DFT results

- S3Sn2Te [P3m1], using the Zr2S3Te cell parameters: r²SCAN+rVV10 lowest Γ-point phonon frequency excluding acoustic modes (imaginary reported as negative) 24.97 1/cm
- MoS3TeTi [P3m1], under 4 GPa pressure: rVV10 lowest Γ-point phonon frequency excluding acoustic modes (imaginary reported as negative) 33.11 1/cm
- Lu2TaBiO8 (lutetium tantalum bismuth oxide) [C2]: SevenNet-0 (machine-learned potential) lowest Γ-point phonon frequency excluding acoustic modes (imaginary reported as negative) 76.76 1/cm
- SrLaAu2P2 (strontium lanthanum gold phosphide) [P-3m1]: PET-OMAD-S (machine-learned potential) lowest Γ-point phonon frequency excluding acoustic modes (imaginary reported as negative) 62.82 1/cm
- tetragonal zircon bismuth vanadium tetraoxide, ε_biax = -0.8% in the (001) plane: r2SCAN meta-GGA lowest Γ-point phonon frequency excluding acoustic modes (imaginary reported as negative) 61.31 1/cm, ε∞ (isotropic average) 5.396, zero-frequency electronic refractive index (directional average) 2.323, signed birefringence (nε − nω) 0.316 [experiment: unstrained BiVO4 (phase not stated): refractive index 2.45 (single crystal, at 670 nm, mean refractive index)]
- As2PSc6Se3 [C2/m], uniaxial strain ∥ [100]: +1.2%: DFT (PBEsol) lowest Γ-point phonon frequency excluding acoustic modes (imaginary reported as negative) 90.96 1/cm
- OSb2Se2 [C2/m]: rVV10 lowest Γ-point phonon frequency excluding acoustic modes (imaginary reported as negative) 38.06 1/cm
- InGaAsP [P-4m2], +1.5% uniaxial strain along [001]: PET-OMat-S (machine-learned potential) lowest Γ-point phonon frequency excluding acoustic modes (imaginary reported as negative) 50.64 1/cm
- Ba2N2H [C2/c]: r2SCAN meta-GGA lowest Γ-point phonon frequency excluding acoustic modes (imaginary reported as negative) 64.57 1/cm
- Ca-Rh-Ni-Sn compound CaRhNiSn2 [I-4m2]: HSE06 hybrid DFT lowest Γ-point phonon frequency excluding acoustic modes (imaginary reported as negative) 60.31 1/cm
- Hg4S2SeTe [R3m]: r2SCAN meta-GGA lowest Γ-point phonon frequency excluding acoustic modes (imaginary reported as negative) 14.60 1/cm
- lithium tetraselenophosphate [P-43m]: DFT (PBEsol) lowest Γ-point phonon frequency excluding acoustic modes (imaginary reported as negative) 54.79 1/cm, ε∞ (isotropic average) 3.210, isotropic average of the lattice thermal conductivity tensor at 300 K 1.937 W/(m K), average lattice thermal conductivity of the isotopically pure crystal at 300 K 1.955 W/(m K), zero-frequency electronic refractive index (directional average) 1.792, signed birefringence (nε − nω) 0.000